Simulation summary

When Ga vacancy (V_Ga) near the heterojunction of pseudomorphic Al0.25Ga0.75N with GaN(0001) (6.1 Å into the Al0.25Ga0.75N from interface 2, the N face, (000-1), of GaN against Al0.25Ga0.75N, at a site bonded to 4 N) is calculated with HISS (remark: one site in one model; the defect moves or rebonds away from this site; includes a wider rearrangement of the stack; not converged with the cell's size; a broken-symmetry spin state; the same calculation in HSE06 missed its lab check), the effective electron correlation energy, U_eff, of the defect in charge state +2 is -1.02 eV.

We ran PBEsol on rescaled r²SCAN geometries on a free-standing 2.9 nm thick (0001) film of Re (space group P63/mmc) (13 atomic layers, 300 K, current along [11-20]) (remark: not checked against measurements; a lower magnetic state may have been missed) and found that its width-normalized ballistic conductance at ΔEF = -0.2 eV is 47.7 G₀/nm, its width-normalized ballistic conductance at ΔEF = -0.1 eV is 44.7 G₀/nm, its width-normalized ballistic conductance at ΔEF = +0.1 eV is 39.8 G₀/nm and its width-normalized ballistic conductance at ΔEF = +0.2 eV is 38.9 G₀/nm.

When SiHCl3(ads) → SiHCl2(ads) + Cl(ads) on tetragonal MoSi2(112) (Si termination, Cl precoverage 8.1 nm⁻²) (1.24 nm² cell) is calculated with RPBE//rev-vdW-DF2 (remark: the surface itself rearranges; the layer has a lower arrangement that the search missed; the layer rearranges into a higher form than its reference, and a lower one may exist; may include a further rebuilding of the surface; the reactant is unbound in this method, so this means little), the activation energy (Ea) relative to the adsorbed reactant state is 3.72 eV.

We ran r²SCAN+rVV10 on Na in place of Zn at the 180° domain wall on (21-30) in wurtzite ZnO (an IDB* with a kink every 2½ cells, whose step moves those kinks, charge -1, one defect per 89 Å² of wall) (remark: not checked against measurements; uncorrected for its images' field, which can attract the wall) and found that its easier-direction activation barrier for a domain-wall step across the defect is 0.389 eV, its energy barrier for the domain wall to step through the defect in the harder direction is 0.392 eV, its Ea for domain-wall motion past the defect (overall, easy direction) is 0.611 eV and its overall energy barrier for the domain wall to pass the defect, harder direction is 0.657 eV.